DFT results

PET-OMat-S (machine-learned potential) predicts that Ir3WO8 (Immm) has a θ$_D$^el of 437.8 K.
DFT (LDA) gives Tl$_2$PdF$_6$ (#164) a θ$_D$^el of 204.3 K.